DFT results

compound  symmetry  system  theory  remark  magnetic moment per atom [μB per atom]
Rh2CoAl(11-20) slab  P3m1, trigonal  8.0 Å film  r2SCAN  -  0.6
Pt2Co3NiCu6  Cm  -  PBEsol  -  0.4
CoNiCu2  R-3m, rhombohedral  -  HSE06  doubtful: the cells may be in different spin or electronic states, so their differences needn't come from the stated change  0.7
Ru3Co2Cu(010) slab  Amm2, orthorhombic  5.2 Å film  PBEsol  -  0.6
Zr2Rh3Ni3  Pmmm, orthorhombic  -  PBEsol  -  0.1
CuO2Br  -  (11-20) film, about 9 Å thick (on the ordered crystal's own axes), with Ni for the outermost Cu  HSE06  -  0.4
Co2Pd3Ni  P3m1  (11-20) surface, 7.9 Å film  r2SCAN  -  1.0
Co(110) slab  Fm-3m, cubic  11.0 Å film  PBEsol  -  1.7
ZrCoPt2  -  slab model of the (100) surface, about 8 Å thick ({110} on the underlying tetragonal axes), with Ir for the outermost Co  r2SCAN  -  0.3
TiHg  P4/mmm  (110) surface, 12.7 Å film  HISS  -  0.7
Mn2As2Se5S3  P1, triclinic  -  LDA  -  0.4
NiTa2F12  P-1, triclinic  2D slab, 2 layers  r2SCAN  -  0.1
Pd8Au3  -  slab model of the (100) surface, about 8 Å thick ({510} on the underlying cubic axes), with Ni for the outermost Pd  PBEsol  -  0.2
Mn2Fe3Pt2Ni3(110) slab  P4mm, tetragonal  5.5 Å film  PBEsol  not the ground state  1.9
TiCo3(100) slab  I4/mmm, tetragonal  3.6 Å film  TASK  doubtful  0.8
Sr2NiO4  I4/mmm, tetragonal  -  PBEsol  -  0.1
RbTiSe2  -  (001) film, about 8 Å thick (on the ordered crystal's own axes), with Te for the outermost Se  HSE06  -  0.2
Mg6MnGa2  P-62m, hexagonal  -  PBEsol  not the ground state  0.3
Fe8Ga(110) slab  I4/mmm, tetragonal  17.9 Å film  BEEF-vdW  -  2.2
HfVS2Te2  P2/m, monoclinic  2D slab, 1 layer  LDA  -  0.2
FeRh2Pt  I-4m2, tetragonal  -  PBEsol  -  0.8
NiCu  -  slab model of the (001) surface, about 12 Å thick  HSE06  -  0.4
monoclinic NaNiO2(100) slab  -  10.0 Å film  PBEsol  -  0.3
MnPt2Cu6  C2/m  (100) surface, 21.0 Å film  BEEF-vdW  not the ground state  0.4